RPBE gives Ta solute at the Σ17(410)[001] STGB in fcc Cu (solute coverage 1.26 atoms/nm²) (remark: the same calculation in r2SCAN missed its lab check) a segregation energy at the most favorable segregation site, referenced to the lowest-energy bulk Cu site (negative means segregation is favorable) of -0.79 eV.
RPBE predicts that N diffusion along the coincidence interface of Cu(111) with N-terminated WC-type TaN(0001) (matched at 4:3 surface cells, rotated by 30°, TaN strained by -0.6% and -0.6%) (remark: the same calculation in r2SCAN missed its lab check; an idealized interface) has an E_seg relative to the most stable bulk Cu site (negative = bound) of -0.10 eV.